Simulation summary

1. tetragonal Zr2O3S [P4/nmm]: r²SCAN shear modulus G 105 GPa, elastic modulus 269 GPa
2. tetragonal ordered BiOI0.5Cl0.5 [P4mm]: r2SCAN+rVV10 shear modulus G 26 GPa, elastic modulus 66 GPa
3. orthorhombic Mg3Sb2 (magnesium antimonide) [Fdd2], (011) facet: r²SCAN specific surface energy 0.4 J/m²
4. hexagonal SnGa2BaO6 [P63/m]: HSE06 computed direct band gap 5.05 eV, calculated density 5.50 g/cm³
5. Fe5Co4Al [R3m]: r²SCAN calculated density 7.90 g/cm³, ΔE vs. competing phases 14 meV per atom, atomization energy per atom 4.82 eV atom⁻¹, D(E_F) 0.47 per eV per atom
6. hexagonal SnKSb [P63mc]: r²SCAN shear modulus G 15 GPa, elastic modulus 38 GPa
7. trigonal Si19As4 [P3m1], wavelength: 850, thickness: 600, diameter: 5, bias: 1.2, gap: HSE06, bands: hse06: a photodiode's simulation (drift-diffusion, with HSE06's gap and carriers and r2SCAN's spectrum) photodiode cut-off frequency 72.26 GHz, QE at 850 nm 50 %, efficiency-bandwidth product 35.80 GHz, photocurrent density at saturation 31105.4 A/cm²
8. Ti2Be17 [R-3m], spin-orbit: if heavy: anisotropic Eliashberg theory in r2SCAN anisotropic Eliashberg T_c (r2SCAN, with any spin-orbit correction) 0.0 K
9. trigonal Ga2Bi2Te5 [P-3m1]: rev-vdW-DF2 total magnetic moment per atom 0.0 Bohr magnetons per atom
10. BaCeO3 [Pnma], (101) surface: r²SCAN specific surface energy 0.8 J/m²
11. monoclinic Ag3CuMg4Sb4 [Cc], temperature: 300: Boltzmann equation in the hybrid HSE06 (remark: k-mesh untested) average lattice thermal conductivity at room temperature from the Boltzmann transport equation (HSE06) 0.68 W/mK, phonon thermal conductivity κ_ph in the direction where it is lowest, from the Boltzmann equation with HSE06 at room temperature 0.67 W/mK, κ_L,max/κ_L,min at room temperature (HSE06, BTE) 1.03
12. SnWO4 [P2/c]: r2SCAN+U with independent particles and r2SCAN+U's gap difference in optical absorption threshold between polarizations 0.28 eV, ε_∞ (IPA) 5.24, α(589 nm) 0.00 per μm, theoretical maximum solar cell efficiency for a film 30 nm thick 3.1 %
13. rhombohedral Mg6LuKS8 [R-3m], temperature: 300: r²SCAN largest principal value of the r2SCAN BTE lattice thermal conductivity tensor at room temperature 13.11 W/mK, κ_L (avg., isotopically pure, 300 K, r2SCAN-BTE) 9.96 W/mK, Γ_4ph/Γ_total of heat-carrying phonons at room temperature (r2SCAN, BTE) 11.8 %, phonon MFP at 50% of cumulative κ_L at room temperature from the Boltzmann transport equation with r2SCAN 30.4 nm, κ_ph,a (300 K, r2SCAN BTE) 13.11 W/mK, r2SCAN lattice thermal conductivity κ_L in the b direction at room temperature from the phonon Boltzmann equation 13.11 W/mK
14. L10 CdPd, spin-orbit: if heavy: r²SCAN electrical resistivity of a square nanowire 8 nm wide at room temperature (r2SCAN, with any SOC correction) 13.4 micro-ohm cm
15. Ni5CuZn3 [I4mm]: r²SCAN V/N 11 Å³/atom
16. hexagonal SrAs [P-62m], temperature: 300: self-consistent phonons (a learned potential corrected by r2SCAN+rVV10, on DFT's structure as the potential relaxed it when warm) lowest static phonon frequency in the supercell at room temperature (SCPH, r2SCAN-corrected potential) 34 cm^-1, static frequency of the softest cell-doubling mode at room temperature (SCPH, r2SCAN-corrected potential) 55 cm^-1, static ω(Γ) of the lowest optical branch at room temperature (SCPH, ML potential corrected to r2SCAN) 88 cm^-1, anharmonicity measure σ at room temperature from SCPH with an r2SCAN+rVV10-corrected potential 0.20, mean atomic volume at room temperature by SCPH with an r²SCAN-corrected machine-learned force field 30.89 Å³/atom, F_vib(300 K, SCPH, r2SCAN-corrected MLIP) -41.9 meV per atom